1. rhombohedral La$_2$NiCdO$_6$ (space group R3), R3 site ordering, fraction of unlike pairs = 71%: DFT-PBEsol ΔE relative to the R-3 ordered structure (57% unlike pairs) 144.8 meV per atom
2. rhombohedral CaRuPb$_2$O$_6$ (space group R3), R3 site ordering, fraction of unlike pairs = 43%: DFT-HSE06 (remark: doubtful: it includes the strain energy of another functional's geometry) ΔE relative to the R-3 ordered structure (57% unlike pairs) 15.26 meV per atom